formula, symmetry, system, method, result, expt.
VO2, No. 74, -, PBE, density ρ 2.865 g/cm³; average nearest-neighbour interatomic distance 1.802 Å; unit cell dimension a 3.849 Å; cell length b 5.932 Å; c-axis length 8.422 Å; shortest interatomic distance involving V 1.769 Å, VO2 (P21/c): density = 4.68 g/cm³
ZnMgO2, No. 156, -, PBEsol, density ρ 4.269 g/cm³; average nearest-neighbour interatomic distance 1.972 Å; unit cell dimension a 3.263 Å; c-axis length 15.40 Å; average distance from the Mg site to its 4 nearest neighbors 1.972 Å, -
Ga3Al5N8, P3m1, P3m1 order with 25% unlike pairs, PBEsol, density ρ 4.382 g/cm³; average nearest-neighbour interatomic distance 1.907 Å; unit cell dimension a 3.138 Å; c-axis length 20.26 Å, -
Sn5SeTe4, C2/m, -, PBE, density ρ 6.173 g/cm³; average nearest-neighbour interatomic distance 3.126 Å; unit cell dimension a 14.86 Å; cell length b 4.483 Å; c-axis length 10.97 Å; conventional unit-cell parameter β 119.5 °, -
Na2O6IBr, No. 8, -, PBEsol, density ρ 2.757 g/cm³; average nearest-neighbour interatomic distance 1.845 Å; unit cell dimension a 6.271 Å; cell length b 6.059 Å; c-axis length 11.15 Å; conventional unit-cell parameter β 97.47 °, -
rock-salt VH, -, -, PBE, density ρ 5.622 g/cm³; average nearest-neighbour interatomic distance 1.972 Å; unit cell dimension a 3.945 Å; average distance from the V site to its 6 nearest neighbors 1.972 Å, VH (phase not stated): density = 5.4 g/cm³
Ta2Se5, No. 65, -, PBE, density ρ 6.236 g/cm³; average nearest-neighbour interatomic distance 2.517 Å; unit cell dimension a 5.165 Å; cell length b 15.58 Å; c-axis length 5.006 Å; mean first-shell distance ⟨R⟩ for the Se site 2.555 Å, -
AlBSb2, No. 164, -, PBE+D3(BJ), density ρ 5.343 g/cm³; average nearest-neighbour interatomic distance 2.287 Å; unit cell dimension a 3.676 Å; c-axis length 14.94 Å; average distance from the Sb site to its 3 nearest neighbors 2.485 Å, -